DFT results

| formula | symmetry | theory | energy difference ΔE with respect to the Imm2 arrangement having 40% dissimilar-atom pairs [meV atom⁻¹] |
|---|---|---|---|
| In2Ga2AlAs5 | C2 | PBEsol | -0.903 |